Computed values

Within optB88-vdW//rev-vdW-DF2, the dissociation of adsorbed Ir(CH$_{2}$CHCH$_{2}$)(CO)$_{3}$ into adsorbed Ir(CH$_{2}$CHCH)(CO)$_{3}$ and H on H-precovered Ir(211) (5.5 H atoms per nm²) (surface cell area 1.82 nm²) (remark: the same calculation in rev-vdW-DF2 missed its lab check on clean surfaces' barriers; an adsorbed state may be short-lived; it may split as it lands) is found to have a barrier height from the adsorbed reactant to the transition state of 0.80 eV. the dissociation of adsorbed HCOOH into adsorbed CHOH and O on O-precovered Ru(10$\bar{1}$5) (8.9 O atoms per nm²) (surface cell area 1.35 nm²) was studied in r²SCAN+rVV10//rev-vdW-DF2 (remark: the same calculation in rev-vdW-DF2 missed its lab check on clean surfaces' barriers; the barrier may be too high, as the path starts above the reactants' lowest state; the layer rearranges into a higher form than its reference, and a lower one may exist; the search may have missed a lower arrangement of the layer), where its barrier height from the adsorbed reactant to the transition state equals 1.83 eV, its E$_{TS}$ − E(gas-phase reactant) equals 0.64 eV and its transition-state destabilisation relative to the clean surface, both energies referenced to the gas (positive = less stable) equals 1.38 eV. the reaction HCOOH* → HCO* + OH* on Rh(100) was studied in rev-vdW-DF2 (remark: this method missed its lab check), where its barrier height from the adsorbed reactant to the transition state equals 0.28 eV and its E$_{TS}$ − E(gas-phase reactant) equals -0.50 eV.